First-principles data

r²SCAN gives a Hf–Hf defect pair (Hf<sub>Al</sub>–Hf<sub>Al</sub>) in α-Al<sub>2</sub>O<sub>3</sub> (ground-state structure at each charge state q) (remark: the supercell may bias an open shell's anisotropy; not checked against measurements) a formation energy shift per percent of tensile biaxial (001) strain, q = -1, at E<sub>F</sub> = E<sub>V</sub> of -662 meV/%, a strain sensitivity of the defect formation energy under [100] uniaxial tensile stress, signed minimum over orientations (q = -1, Fermi level at VBM) of -272 meV/% and a max. dE_f/dε over orientations (uniaxial stress ∥ [100], tensile ε > 0, q = -1, E<sub>F</sub> = E<sub>VBM</sub>) of -213 meV/%.
HSE gives a vacancy–La defect pair (V<sub>O</sub>–La<sub>Zr</sub>) in ZrHfO<sub>4</sub> [Pc] (ordered alloy, lowest-energy configuration for each charge state) (remark: the supercell may bias an open shell's anisotropy; not checked against measurements) a biaxial strain coefficient of the formation energy, (001) plane, tensile strain positive, charge state q = 0 of -140 meV/% and a strain derivative of the defect formation energy under uniaxial tension along [100], charge state 0 of -44 meV/%.
HSE predicts that a Zn–Nb defect pair (Zn<sub>Sn</sub>–Nb<sub>Sn</sub>) in rutile SnO<sub>2</sub> [P4<sub>2</sub>/mnm] (ground-state structure at each charge state q) (remark: the supercell may bias an open shell's anisotropy; not checked against measurements) has a formation energy shift per percent of tensile biaxial (001) strain, q = +1, at E<sub>F</sub> = E<sub>V</sub> of -32 meV/%, a strain sensitivity of the defect formation energy under [100] uniaxial tensile stress, signed minimum over orientations (q = +1, Fermi level at VBM) of -12 meV/% and a max. dE_f/dε over orientations (uniaxial stress ∥ [100], tensile ε > 0, q = +1, E<sub>F</sub> = E<sub>VBM</sub>) of -1 meV/%.
r²SCAN gives a N–La defect pair (N<sub>O</sub>–La<sub>Hf</sub>) in hafnon (HfSiO<sub>4</sub>) (ground-state structure at each charge state q) (remark: the supercell may bias an open shell's anisotropy; not checked against measurements) a biaxial strain coefficient of the formation energy, (001) plane, tensile strain positive, charge state q = 0 of -413 meV/%, a minimum ∂E<sub>form</sub>/∂ε over orientations, uniaxial tension along [100] with lateral relaxation, charge state 0 of -219 meV/% and a highest slope of formation energy vs. tensile strain among defect orientations, uniaxial stress along [100], charge 0 of -173 meV/%.
HSE gives a Nb–Cl defect pair (Nb<sub>Zr</sub>–Cl<sub>O</sub>) in monoclinic ZrO<sub>2</sub> [P2<sub>1</sub>/c] (ground-state structure at each charge state q) (remark: the supercell may bias an open shell's anisotropy; not checked against measurements) a biaxial strain coefficient of the formation energy, (001) plane, tensile strain positive, charge state q = 0 of -227 meV/% and a strain derivative of the defect formation energy under uniaxial tension along [100], charge state 0 of -17 meV/%.
r²SCAN gives a Sr–C defect pair (Sr<sub>Hf</sub>–C<sub>O</sub>) in monoclinic HfO<sub>2</sub> [P2<sub>1</sub>/c] (ground-state structure at each charge state q) (remark: the pair may not be bound; the supercell may bias an open shell's anisotropy; not checked against measurements) a formation energy shift per percent of tensile biaxial (001) strain, q = -3, at E<sub>F</sub> = E<sub>V</sub> of -455 meV/% and a slope of defect formation energy vs. tensile strain, uniaxial stress along [100], charge -3, Fermi level at the valence band edge of -231 meV/%.
DD-r2SCAN gives substitutional vanadium on the Si site in sinoite (Si<sub>2</sub>N<sub>2</sub>O) (ground-state structure at each charge state q) (remark: the supercell may bias an open shell's anisotropy; not checked against measurements) a biaxial strain coefficient of the formation energy, (001) plane, tensile strain positive, charge state q = 0 of -120 meV/% and a strain derivative of the defect formation energy under uniaxial tension along [100], charge state 0 of -72 meV/%.
HSEsol predicts that a F–Al defect pair (F<sub>O</sub>–Al<sub>Si</sub>) in alpha-quartz SiO<sub>2</sub> (ground-state structure at each charge state q) (remark: the supercell may bias an open shell's anisotropy; not checked against measurements) has a formation energy shift per percent of tensile biaxial (001) strain, q = +1, at E<sub>F</sub> = E<sub>V</sub> of -43 meV/%, a strain sensitivity of the defect formation energy under [100] uniaxial tensile stress, signed minimum over orientations (q = +1, Fermi level at VBM) of -42 meV/% and a max. dE_f/dε over orientations (uniaxial stress ∥ [100], tensile ε > 0, q = +1, E<sub>F</sub> = E<sub>VBM</sub>) of 8 meV/%.